r2SCAN+rVV10 predicts that initially bare RuO2(110), after replacing 7.7 O per nm² by 2 Cl each (1.18 nm² cell) (remark: a rebuilt layer, which a real surface needn't reach; from a provisional projection; its electronic state is in doubt) has a mean Ru–O back-bond ICOHP on the unmodified surface (bonds that stay intact, surface Ru later lifted and bonded to 5 added Cl) of -4.12 eV and a mean ICOHP after surface treatment for the intact ruthenium–oxygen back bonds of a lifted surface Ru attached to 5 added Cl of -4.46 eV.